Simulation summary

K2FeIO6 (Fm-3m, no. 225) was studied in PBE, where its formation energy from the elements equals -0.95 eV atom⁻¹.
RbSb2O5F (I-4m2, no. 119) was studied in HSE06, where its calculated band gap E_g equals 3.32 eV.
Ba2Mg(CO3)2(C2O4) (P-1, no. 2) was studied in PBE0, where its formation energy from the elements equals -2.08 eV atom⁻¹.
Within r²SCAN, intermetallic MoNi (P21/m, no. 11) (no spin) is found to have a G of 89.4 GPa and an elastic modulus (E) of 240 GPa.
CrF2 (chromium fluoride) (Pca21, no. 29) was studied in r2SCAN+U+rVV10, where its net magnetic moment μ equals 1.33 μB per atom.
Within r²SCAN, AgMo4O6F14 (P-1, no. 2) is found to have a net magnetic moment μ of 0.00 μB per atom.
intermetallic NaBe13 (Fm-3c, no. 226) was studied in r2SCAN+rVV10, where its volume per atom equals 9.5 Å^3/atom.
Within r2SCAN+U, Fe2ScNbO6 (iron scandium niobium oxide) (P1, no. 1) is found to have a volume per atom of 11.4 Å^3/atom.
Experiment gives Ta4AlC3 (P63/mmc) a density of 13.2 g/cm³ (β (413 MAX phase), theoretical density from lattice parameters). Ta4AlC3 (P63/mmc) was studied in r²SCAN, where its volumetric mass density equals 12.78 g/cm³, its signed distance to the hull of all other phases (positive above) equals 2 meV atom⁻¹, its energy of cohesion equals 7.94 eV atom⁻¹ and its electronic density of states at the Fermi level N(E_F) equals 0.35 per eV per atom.
InAlN2 (I-42d) was studied in r²SCAN, where its r2SCAN-calculated ε_inf equals 5.57.
intermetallic NpPd2Cd3 (P6/mmm, no. 191) was studied in PBE, where its volumetric mass density equals 10.14 g/cm³, its signed distance to the hull of all other phases (positive above) equals 152 meV atom⁻¹, its energy of cohesion equals 2.61 eV atom⁻¹ and its electronic density of states at the Fermi level N(E_F) equals 0.91 per eV per atom.
VCoNi2 (Cmcm) was studied in r²SCAN, where its formation energy from the elements equals -0.16 eV atom⁻¹.
Ga2TeSe2 (Cc, no. 9) (no spin) was studied in PBE, where its formation energy from the elements equals -0.48 eV atom⁻¹.
Within r2SCAN+U, Cs3NiSiO5 (Cc, no. 9) is found to have a maximum local moment m_max of 0.77 Bohr magnetons, a magnetization of 0.00 T and a lowest energy among non-FM spin configurations, referenced to FM of -5 meV per magnetic atom.
Within r2SCAN+rVV10, PtSnI6 (platinum tin iodide) (R3, no. 146) (gap: HSE06, wavelength: 589, thickness: 500) is found to have a calculated Kane energy at the minimum direct band gap of 0.27 eV.
Within r2SCAN+U, NiAlBO4 (Pnma, no. 62) is found to have a compression modulus of 202 GPa.